Calculated properties

RPBE//rev-vdW-DF2 predicts that the reaction MoCp(CO)2(NO)(g) + 4 HCOOH(g) → Mo(s) + 11 CO(g) + 13/2 H2(g) + 1/2 N2(g) (remark: this method missed its lab check, putting depositions too far uphill) has a ΔE_rxn (electronic) of 9.67 eV, a reaction Gibbs energy at 200 °C with all gaseous species at partial pressures of 1 bar of -0.92 eV, a reaction Gibbs energy at 300 °C with all gaseous species at partial pressures of 1 bar of -2.74 eV and a reaction Gibbs energy at 400 °C with all gaseous species at partial pressures of 1 bar of -4.56 eV.
rev-vdW-DF2 predicts that the reaction Ru(CH2CHCHCH2)(CO)3(g) + 11 H2O(g) → Ru(s) + 7 CO2(g) + 14 H2(g) (remark: this method missed its lab check, putting depositions too far uphill) has a ΔE_rxn (electronic) of 3.63 eV, a reaction Gibbs energy at 200 °C with all gaseous species at partial pressures of 1 bar of -3.17 eV, a reaction Gibbs energy at 300 °C with all gaseous species at partial pressures of 1 bar of -4.09 eV and a reaction Gibbs energy at 400 °C with all gaseous species at partial pressures of 1 bar of -5.03 eV.